DFT results

TaNb4N5 (C2/m) | PET-OMat-S (machine-learned potential) | formation energy: -0.95 eV/atom
ordered Mg0.5Zn0.5O (P-3m1) | PBEsol+U+D4 | cell volume per atom: 9.4 Å^3/atom